Simulation summary

At the HSE level, SrCaScAgTe4 (P2/m) (remark: doubtful: the cell and its end members may not have kept one structure) shows a mixing enthalpy with respect to P2/m Ca2ScAgTe4 and P2/m Sr2ScAgTe4 of -16.05 meV atom⁻¹.